formula	space group	theory	electron band mass [mₑ]
C₁₅H₂₂N₂	P2₁	r2SCAN+rVV10	8.20